Simulation summary

Task: estimate the DFT (r2SCAN) result for Ga2 P2 Ti5 (space group Cmce, orthorhombic).
Answer: Fermi-level density of states 0.81 per eV per atom

Task: estimate the DFT (r2SCAN) result for Cu2Ge (space group P4/nmm).
Answer: Fermi-level density of states 0.34 per eV per atom

Task: estimate the DFT (r2SCAN) result for yttrium trialuminide (YAl3) (space group P63/mmc, hexagonal).
Answer: Fermi-level density of states 0.25 per eV per atom

Task: estimate the DFT (r2SCAN) result for Ca3 Ge8 Rh3 (space group C2/m, monoclinic).
Answer: Fermi-level density of states 0.37 per eV per atom

Task: estimate the DFT (r2SCAN) result for In1 Ti1 (space group Pnma, orthorhombic).
Answer: Fermi-level density of states 0.50 per eV per atom

Task: estimate the DFT (r2SCAN) result for Al6 Cr1 (space group Cmcm, orthorhombic).
Answer: Fermi-level density of states 0.40 per eV per atom

Task: estimate the DFT (r2SCAN) result for Al1 Sn3 Sr2 (space group Cm, monoclinic).
Answer: Fermi-level density of states 0.43 per eV per atom

Q: What does DFT (r2SCAN) give for La3 Li2 Pb4 (space group C2/m, monoclinic)?
A: The Fermi-level density of states is 0.43 per eV per atom.

Task: estimate the DFT (r2SCAN) result for Cr3MnNi12 (space group P4/mmm).
Answer: Fermi-level density of states 1.04 per eV per atom

Q: What does r2SCAN+rVV10 give for Ba2 Ni1 Pd1 (space group R3m, rhombohedral)?
A: The Fermi-level density of states is 0.56 per eV per atom.

Q: What does DFT (r2SCAN) give for Cr1 Ga2 U1 (space group P21/m, monoclinic)?
A: The Fermi-level density of states is 0.34 per eV per atom.

Q: What does r2SCAN+rVV10 give for Bi1 Ca1 Zn1 (space group C2/m, monoclinic)?
A: The Fermi-level density of states is 0.025 per eV per atom.

Q: What does DFT (r2SCAN) give for ordered CuSe0.5S0.5 (space group P-4m2, tetragonal)?
A: The Fermi-level density of states is 0.82 per eV per atom.

Q: What does DFT (r2SCAN) give for Ir1 Mg3 Y4 (space group P4/mmm, tetragonal)?
A: The Fermi-level density of states is 0.80 per eV per atom.

Task: estimate the r2SCAN+rVV10 result for BaCaCuSb2 (space group Cmc21).
Answer: Fermi-level density of states 0.54 per eV per atom

Task: estimate the DFT (r2SCAN) result for Pt1 Rh1 Ru1 Ti1 (space group Pmmm, orthorhombic).
Answer: Fermi-level density of states 0.83 per eV per atom

Task: estimate the r2SCAN+U result for ThNp2F11 (space group Ibam).
Answer: Fermi-level density of states 0.37 per eV per atom

Task: estimate the DFT (r2SCAN) result for B2 Mn5 Sc2 Ta1 (space group P4/mbm, tetragonal).
Answer: Fermi-level density of states 0.46 per eV per atom

Task: estimate the r2SCAN+rVV10 result for Np1 Rb3 S6 U2 (space group C2/m, monoclinic).
Answer: Fermi-level density of states 0.11 per eV per atom

Task: estimate the DFT (r2SCAN) result for P1 Te1 Y1 (space group Pnma, orthorhombic).
Answer: Fermi-level density of states 0.025 per eV per atom

Q: What does DFT (r2SCAN) give for NbVCu (space group P21/m)?
A: The Fermi-level density of states is 0.79 per eV per atom.

Task: estimate the DFT (r2SCAN) result for Pt2 Ru3 V3 (space group Pmmm, orthorhombic).
Answer: Fermi-level density of states 0.60 per eV per atom

Task: estimate the DFT (r2SCAN) result for TiNiAuAl (space group F-43m).
Answer: Fermi-level density of states 0.60 per eV per atom

Task: estimate the DFT (r2SCAN) result for In4 Mg1 S8 Sn1 (space group R3m, rhombohedral).
Answer: Fermi-level density of states 0.20 per eV per atom

Q: What does DFT (r2SCAN) give for orthorhombic HoPdAl?
A: The Fermi-level density of states is 0.41 per eV per atom.

Task: estimate the DFT (r2SCAN) result for Fe3 Sc2 Si4 (space group P21/c, monoclinic).
Answer: Fermi-level density of states 0.47 per eV per atom

Task: estimate the DFT (r2SCAN) result for Pd6 V2 Zn1 (space group Fmmm, orthorhombic).
Answer: Fermi-level density of states 0.70 per eV per atom

Q: What does DFT (r2SCAN) give for Al3 Ru4 Si1 (space group P4/mmm, tetragonal)?
A: The Fermi-level density of states is 0.62 per eV per atom.

Task: estimate the DFT (r2SCAN) result for Y2MnIr2 (space group Immm).
Answer: Fermi-level density of states 0.64 per eV per atom

Task: estimate the DFT (r2SCAN) result for Ag3 Ni2 Y2 (space group Cmmm, orthorhombic).
Answer: Fermi-level density of states 0.49 per eV per atom

Task: estimate the DFT (r2SCAN) result for Ir3 Mn1 Y2 (space group R-3m, rhombohedral).
Answer: Fermi-level density of states 0.52 per eV per atom

Task: estimate the DFT (r2SCAN) result for Al3 Ir2 La1 (space group Cmcm, orthorhombic).
Answer: Fermi-level density of states 0.41 per eV per atom